Simulation summary

formula, space group, theory, remark, piezoelectric stress coefficient e11 [C/m2], piezoelectric stress coefficient e12 [C/m2], piezoelectric stress coefficient e13 [C/m2], piezoelectric stress coefficient e15 [C/m2], piezoelectric stress coefficient e24 [C/m2], piezoelectric stress coefficient e26 [C/m2]
monoclinic Ag2TeS3, "Cc, monoclinic", r²SCAN, signs depend on the cell's orientation, -0.28, 0.13, -0.12, 0.30, 0.19, 0.10